Calculated properties

Compound, Space group, Case, Functional, Density of electronic states g(E) within roughly 0.2 eV on either side of the Fermi level [states/eV per atom]
Ca3Sr, Pm-3m, "(111) surface, 6.4 Å film", LDA, 1.190